First-principles data

Compound & Symmetry & Functional & Enthalpy of formation [eV atom⁻¹] \\
\hline
monoclinic PbB2Se2S2 & C2, No. 5 & GGA-PBEsol & -0.36 \\